DFT results

According to HSE06, a thin (100)-oriented layer of In6Y (ca. 10 Å thick, outermost indium exchanged for tin) has a DOS near EF (about ±0.2 eV) of 0.396 states/eV per atom.
At the optPBE-vdW level, a neutral Ti-on-Ge antisite defect (Ti_Ge) in hexagonal PdTiGe (#187) (36-atom host supercell) shows a DOS near EF (about ±0.4 eV) of 0.760 states/eV per atom.
According to rVV10, a thin (0001)-oriented layer of tricopper silicide (Cu3Si) (≈8-Å-thick layer) (remark: doubtful: the k-mesh, or the interpolation on it, may be too coarse) has a work function Φ of 4.93 eV.
According to GGA-PBEsol, trigonal Al6Au3Co(11-20) (#156) (4.2 Å slab) has a DOS near EF (about ±0.2 eV) of 0.522 states/eV per atom.
At the GGA-PBEsol level, neutral H at an interstitial site (H_i) in orthorhombic IrCuGeS4 (#74) (relative to the pure elements, supercell of 28 atoms) shows a defect formation energy of 1.15 eV.
At the PET-OMAD-S (machine-learned potential) level, a neutral Ca-on-Pt antisite defect (Ca_Pt) in orthorhombic PtMg2Ca (#62) (relative to the pure elements, supercell of 32 atoms) shows a defect formation energy of 3.99 eV.
According to HISS, a free-standing 2D crystal of Mo3W2S9Se (remark: doubtful) has a valence band maximum below the vacuum level of 6.29 eV.
According to r2SCAN+rVV10, tetragonal Al3AsSb2(100) (#119) (6.4 Å slab) has a valence band maximum below the vacuum level of 5.14 eV.